First-principles data

crystal, case, method, remark, result
AlN(0001) surface terminated by NH2 on three quarters of the top Al and by NH3 on the remaining quarter, "reaction N-H* + hexyne → N-(hexyne·H)* (hexyne = 3-hexyne), in-plane cell area 1.00 nm²", optB88-vdW//r2SCAN+rVV10, r2SCAN+rVV10 missed its lab check on barriers; a higher saddle may lie on the way; a lower path may exist; the polar slab has an unscreened field, activation barrier (from the adsorbed state) 1.90 eV; transition-state energy (relative to the separated reactants) 1.24 eV
diamond (C), "Cd at a substitutional site, lowest formation energy configuration for each q", HSE06, -, "isotropic principal value of the elastic dipole (positive if it expands the crystal) (charge +1, Fermi level at the valence band top) 43.0 eV"
hydrogen-free a-SiOC containing 9 at.% carbon (Si42C10O64 cell), "reaction Si-C + NH3 → Si-NH2 + H-C of one molecule with one Si-C bond, min. found across such bonds", r2SCAN on r2SCAN+rVV10 geometries, "barely checked against measurements; the glass is a bond-switching model; probably about 0.2 eV too low, to judge by coupled cluster on molecules", transition-state energy (relative to the free gas and the empty glass) 0.45 eV
Ge, "B-vacancy complex, at the measured lattice, charge 0, spin 1/2, about Cs symmetry, nucleus: B with 3 Ge at 2.08 Å, part of the defect, 4.39 Å from the atom with the most spin", HSE06, sensitive to the k-mesh; in a test radical the isotropic part was over 25% off the all-electron value, isotropic ¹¹B hyperfine coupling a 1.49 MHz; axial ¹¹B hyperfine coupling b (A∥ = a + 2b) 0.26 MHz
all-amorphous Al2O3-on-In3GaZn2O8 stack, In atom (bonded to 4 O at 2.03 to 2.17 Å; 4.4 Å into the amorphous In3GaZn2O8 from the interface) in a stack, PBEsol ΔSCF on HSE06 geometries, atoms' shifts narrowly missed their lab check; one small model of the interface, core-level In 3d binding-energy shift (relative to the mean line inside the amorphous In3GaZn2O8) 0.54 eV; initial-state part of the In 3d shift (relative to the mean line inside the amorphous In3GaZn2O8) 0.54 eV; final-state (screening) part of the In 3d shift (relative to the mean line inside the amorphous In3GaZn2O8) 0.00 eV
atomic C adsorbed on Ru(0001) precovered with 9.8 CO per nm², 1.02 nm² cell, rev-vdW-DF2, -, net Bader charge on the adsorbate -0.54 e; work function change on adsorption -0.09 eV; highest harmonic wavenumber of the adsorbate 582 cm-1
the third transition state in the aqueous cleavage of the Si-H bond of SiH(SiH3)2-H (a cluster model of silicon) by OH⁻ with N(CH3)4⁺, "3 further explicit waters, etchant at 1 mol/L, its parts already together, associative path; at this point: H transfer", ωB97M-V/SMD//B3LYP-D4, -, intrinsic atomic orbital charge on the central Si 0.69 e; intrinsic atomic orbital charge on the leaving H -0.44 e
gas-phase dissociative ionization e⁻ + IrMeF → IrMe + F⁺ + 2 e⁻, -, ωB97M-V//ωB97X-D3(BJ), not checked against measurements; a ground state's spin is unsure, thermochemical threshold energy at 0 K 21.51 eV
amorphous In-Ga-Zn oxide (In:Ga:Zn = 1:2:1), "O atom (neighbours Ga at 1.91 Å (which has 5 O), Ga at 1.94 Å (4 O), Zn at 2.04 Å (4 O), In at 2.14 Å (6 O)), defect-free, quenched sample 4", r2SCAN ΔSCF, not checked against measurements; a learned potential made the glass, core-level O 1s binding-energy shift (relative to its element's mean in the defect-free film) 0.73 eV
Cu(111) (clean surface), "reacted XeF2 (split into Xe (with no bond to the surface) and 2 × F (on Cu)), at a coverage of 1.14/nm²", r2SCAN on r2SCAN+rVV10 geometries, other products may be lower, work function with the adsorbate 4.85 eV
the gas-phase reaction Ta(OMe)5 + SiH4 → TaH(OMe)4 + SiH3(OMe), -, PBE0-D3(BJ), not checked against measurements, reaction enthalpy at 298 K 45.2 kJ/mol; reaction entropy at 298 K and 1 bar 29 J/(mol K)
OH-terminated α-Al2O3(0001) with 15.3 bridging OH nm⁻², "band of the O-H stretch of weakly hydrogen-bonded OH bonded to two Al (2 modes per cell) at the reacting site after the step O-H* + O-MoF5* → (O)2MoF4* + HF (earlier: MoF6 binds at O-H and loses F as HF), 1.4 nm² per periodic cell", rev-vdW-DF2, such values missed their lab check in r2SCAN+rVV10; the product may have lower forms, harmonic wavenumber (intensity-weighted mean) 3662 cm-1